Simulation summary

Ni4In2RhSbO12 in R3 by r²SCAN+U (remark: the magnetic order is undecided) => magnetic moment 0.30 μB/atom
GaSbO4 in P-421m by r²SCAN+rVV10 => magnetic moment 0.00 μB/atom
SiBAsO6 in C2 by r²SCAN+rVV10 => magnetic moment 0.00 μB/atom
Sc18Sn4N17 in P4/mmm by r²SCAN+rVV10 => magnetic moment 0.00 μB/atom
beta-CdP2 in P43212 by DFT (r2SCAN) => magnetic moment 0.00 μB/atom
MgZn2In4Al3SnSbN12 in P1 by DFT (r2SCAN) => magnetic moment 0.00 μB/atom
delafossite CuInO2 in R-3m by DFT (r2SCAN) => magnetic moment 0.00 μB/atom
Mg2Be8C5 in I4/mmm by DFT (r2SCAN) => magnetic moment 0.00 μB/atom
K3LiCaCl6 in R-3c by r²SCAN+rVV10 => magnetic moment 0.00 μB/atom
LaNiAl in Pnma by DFT (r2SCAN) => magnetic moment 0.00 μB/atom
Y2TaGeC2 in P63/mmc by DFT (r2SCAN) => magnetic moment 0.00 μB/atom
Hf4NbC4N in C2/m by DFT (r2SCAN) => magnetic moment 0.00 μB/atom
Li6CdGe3Te2Se4S4 in P1 by DFT (r2SCAN) => magnetic moment 0.00 μB/atom
Na2V(PO4)2 in P-3 by r²SCAN+U (remark: the magnetic order is undecided) => magnetic moment 0.08 μB/atom
Cs3BiO3 in P213 by DFT (r2SCAN) => magnetic moment 0.00 μB/atom
Ca6Hf13N19 in R-3 by DFT (r2SCAN) => magnetic moment 0.00 μB/atom
K2CaSnO4 in C2/m by hybrid DFT (HSE06) => magnetic moment 0.00 μB/atom
Cs2TeBrClF4 in C2/c by DFT (r2SCAN) => magnetic moment 0.00 μB/atom
Na7CuGa8Si16O48 in C2 by DFT (r2SCAN) => magnetic moment 0.00 μB/atom
AgCuF3 in Pnma by DFT (r2SCAN) => magnetic moment 0.00 μB/atom
Al3Cr4TiO12 in R-3 by DFT (r2SCAN) => magnetic moment 0.00 μB/atom
Ta4W18AsP in P4mm by DFT (PBEsol) => magnetic moment 0.00 μB/atom
BaCa2H6 in P-62m by DFT (r2SCAN) => magnetic moment 0.00 μB/atom
Nb6As5S4 in P-62m by B3LYP => magnetic moment 0.00 μB/atom